crystal	symmetry	system	theory	remark	result
Ni$_{5}$As$_{2}$	Ibam	-	GGA-PBEsol	-	near-Fermi-level density of states (DOS, window half-width ≈ 0.4 eV) 0.666 states/eV per atom
NaMn$_{3}$O$_{6}$	C2/m	(010) surface, 4.2 Å thick film	PBEsol+SOC	-	net magnetic moment μ 1.00 μ_B/atom
BaSrTiRuO$_{6}$	F$\bar{4}$3m	-	SevenNet-0 (machine-learned potential)	doubtful: the cell and its end members may not have kept one structure	ΔH$_{mix}$ relative to Sr$_{2}$TiRuO$_{6}$ (Fm$\bar{3}$m) and Ba$_{2}$TiRuO$_{6}$ (Fm$\bar{3}$m) 6.617 meV/atom
HfSnS$_{3}$Se	Imm2	-	r2SCAN meta-GGA	-	computed lowest direct band-gap energy E$_{dir}$ 0.499 eV
TaNb$_{5}$Mo$_{6}$	C2/m	-	GGA-PBEsol	-	near-Fermi-level density of states (DOS, window half-width ≈ 0.4 eV) 0.687 states/eV per atom
FePt$_{4}$Ni$_{4}$	I4/mmm	neutral Pt vacancy, 27-atom supercell, elemental reference states	r²SCAN+rVV10	doubtful: it includes the strain energy of another functional's geometry	formation energy 2.25 eV
CoCu$_{5}$Sn$_{6}$	R$\bar{3}$	(11$\bar{2}$0) surface, 7.0 Å thick film	HSE03	-	computed band gap 0.00 eV
LaCu2O4	I41/a	-	BLYP	doubtful: it includes the strain energy of another functional's geometry	formation energy from the elements -1.69 eV atom⁻¹